Simulation summary

MoO(P2O7) [Pnma] / r2SCAN shifted to the HSE06 gap / refractive index along the a axis at 589 nm: 2.11 / refractive index for 589 nm light polarised parallel to the b-axis: 2.41 / RI at 589 nm (along c): 1.98
KNaGdTaO<sub>5</sub> [P4/nmm, No. 129] / r2SCAN shifted to the HSE06 gap / ordinary index n<sub>o</sub> at 589 nm (E ⊥ c): 1.87 / RI at 589 nm (along c): 1.86
K₃CeCl₆ [R3̄] / r2SCAN+U shifted to the HSE06 gap / ordinary index n<sub>o</sub> at 589 nm (E ⊥ c): 1.51 / RI at 589 nm (along c): 1.50
Al2RhBr8 [C2/m] / r2SCAN+rVV10 shifted to the HSE06 gap / refractive index for 589 nm light polarised parallel to the b-axis: 1.93 / principal refractive index at 589 nm (37° from a): 1.95 / n (λ = 589 nm, E at 38° to c): 2.04
La<sub>2</sub>Pr<sub>2</sub>O<sub>4</sub>Se<sub>3</sub> [Amm2, No. 38] / r2SCAN shifted to the HSE06 gap / refractive index along the a axis at 589 nm: 4.25 / refractive index for 589 nm light polarised parallel to the b-axis: 2.39 / RI at 589 nm (along c): 2.31
LiMn(SO<sub>4</sub>)F [P-1, No. 2] / r2SCAN+U shifted to the HSE06 gap / n (λ = 589 nm, E at 18° to c): 1.58 / principal refractive index at 589 nm (47° from a): 1.60 / refractive index at 589 nm for light polarized at 39° to b: 1.60
C<sub>16</sub>H<sub>14</sub>N<sub>2</sub>O [P-1, No. 2] / r2SCAN+rVV10 shifted to the HSE06 gap / n (λ = 589 nm, E at 22° to c): 1.73 / refractive index at 589 nm for light polarized at 40° to b: 1.84 / refractive index at 589 nm for light polarized at 52° to b: 1.96
Sr<sub>5</sub>Ag<sub>2</sub>O<sub>8</sub> [I4/mmm, No. 139] / r2SCAN shifted to the HSE06 gap / ordinary index n<sub>o</sub> at 589 nm (E ⊥ c): 2.44 / RI at 589 nm (along c): 1.91